{"compound": "C18H20CuN4O6", "space_group": "P-1", "method": "r²SCAN+rVV10", "⟨V_Bader⟩(N) [Å^3]": 13.8, "⟨V_Bader⟩(H) [Å^3]": 5.5, "⟨V_Bader⟩(Cu) [Å^3]": 11.6, "⟨V_Bader⟩(C) [Å^3]": 9.3, "⟨V_Bader⟩(O) [Å^3]": 15.8}
{"compound": "Ca3EuN2I2", "space_group": "P3m1", "method": "r2SCAN", "ab-plane effective electron mass [m_e]": 0.69, "electron effective mass along the c axis [m_e]": 29}
{"compound": "Cd2Si2As3P", "space_group": "C2", "method": "r2SCAN", "C11 [GPa]": 117, "C12 [GPa]": 56.0, "C13 [GPa]": 38.3, "C22 [GPa]": 111, "C23 [GPa]": 53.1, "C33 [GPa]": 124}
{"compound": "TlVSbI6", "space_group": "P312", "system": "121Sb Mössbauer spectrum", "method": "r²SCAN+rVV10", "isomer shift (IS) at the Sb site relative to InSb [mm/s]": -8.42, "Sb quadrupole coupling constant [mm/s]": -0.71, "electric field gradient (EFG) Vzz at antimony nuclei [×10²¹ V/m²]": 1.63, "asymmetry parameter η of the Sb EFG tensor": 0.15}
{"compound": "NaGeP", "space_group": "R3m", "method": "HSE06", "calculated smallest direct band-gap energy Eg,dir [eV]": 2.23, "calculated energy gap including spin-orbit interaction [eV]": 1.14}
{"compound": "Y6MnBi2 intermetallic", "space_group": "P-62m", "method": "r²SCAN+rVV10", "log-log slope of magnetic moment versus volume": 0.55, "hydrostatic bulk modulus [GPa]": 55.8}
{"compound": "CaPt2Al intermetallic", "space_group": "P6_3/mmc", "method": "r2SCAN", "ωp [eV]": 5.43, "root-mean-square Fermi velocity [×10⁵ m/s]": 7.97, "ρ0 × λ [×10⁻¹⁶ Ω m²]": 13.9, "minimum plasma energy ħω_p [eV]": 4.68, "largest principal value of ωp [eV]": 5.76, "ρ0λ along the best axis [×10⁻¹⁶ Ω m²]": 12.7}
{"compound": "rubidium bismuth plutonium telluride Rb3Bi2PuTe6", "space_group": "C2/m", "method": "r²SCAN+rVV10", "electron effective mass m* [m_e]": 25.00}
{"compound": "Tl2SeS", "space_group": "Fmmm", "method": "r²SCAN+rVV10 shifted to the HSE06 gap", "zero-frequency electronic refractive index": 3.12, "optical permittivity ε_opt": 9.71, "n at 589 nm": 3.77, "optical anisotropy Δn in the long-wavelength limit": 0.200, "birefringence Δn at 589 nm": 0.357, "photon energy hν at the 1 per micron onset of direct absorption [eV]": 1.62}
{"compound": "RbAgYBr6", "space_group": "C2", "method": "r²SCAN+rVV10", "energy above the hull (EAH) [meV/atom]": 63, "cohesive energy (E_coh) [eV atom⁻¹]": 3.38, "calculated density [g/cc]": 3.94}
{"compound": "platinum aluminum silicide Pt5AlSi", "space_group": "P4/mmm", "method": "r2SCAN", "ωp [eV]": 4.45, "root-mean-square Fermi velocity [×10⁵ m/s]": 5.19, "ρ0 × λ [×10⁻¹⁶ Ω m²]": 14.2, "minimum plasma energy ħω_p [eV]": 4.17, "largest principal value of ωp [eV]": 4.58, "ρ0λ along the best axis [×10⁻¹⁶ Ω m²]": 13.7}
{"compound": "LaSi2P6", "space_group": "Cmc2_1", "method": "HSE06", "calculated smallest direct band-gap energy Eg,dir [eV]": 1.47, "calculated energy gap including spin-orbit interaction [eV]": 1.44}
{"compound": "elpasolite Cs2KCeF6", "method": "r²SCAN+U", "ratio of bulk to shear moduli (K/G)": 2.17, "compressional wave velocity [km s⁻¹]": 3.52, "shear sound velocity [km s⁻¹]": 1.88, "Debye-averaged speed of sound [km s⁻¹]": 2.10, "Debye temperature [K]": 221, "κ_min [W/(m·K)]": 0.51}
{"compound": "Y4C2BiS", "space_group": "P-6m2", "method": "r2SCAN", "bulk modulus B0 [GPa]": 95}
{"compound": "Mg6SnBi2 intermetallic", "space_group": "Immm", "method": "r²SCAN+rVV10", "free-carrier plasma energy without interband screening [eV]": 4.74, "smallest principal Drude plasma energy ħω_p [eV]": 2.86, "first (lowest) plasmon energy [eV]": 11.70, "solar-weighted absorptance of an optically thick sample [%]": 50, "light transmittance τv of a 10 nm layer [%]": 32, "spectral width of the indefinite-permittivity range [eV]": 0.48}
{"compound": "potassium manganese oxide KMn2O4", "space_group": "P-1", "method": "r²SCAN+U", "hydrostatic pressure coefficient of the energy gap [meV/GPa]": -11.2, "calculated band gap volume deformation potential [eV]": 0.88, "calculated direct band gap deformation potential ∂Eg,dir/∂ln V [eV]": 0.55, "log-log slope of magnetic moment versus volume": 0.22, "hydrostatic bulk modulus [GPa]": 78.8}